DFT results

| Compound | Case | Theory | Remark | Initial-state part of the N 1s shift (relative to N bonded to 3 C in gaseous IMe, after adding the adsorbate-free surface's work function) [eV] |
|---|---|---|---|---|
| TiN(111) with a mixed O/OH termination (O:OH = 2:1) filling all sites of the next N layer | N atom (in C5H9N2, which has no bond to the surface; bonded to 3 C; one of 2 alike) of reacted 1,3-dimethylimidazol-2-ylidene (turned into C5H9N2 (with H from the slab, with no bond to the surface)), coverage 1.08 × 10¹⁴ cm⁻² | r2SCAN ΔSCF on r2SCAN+rVV10 geometries | not checked against measurements; an idealized termination; other products may be lower | 2.67 |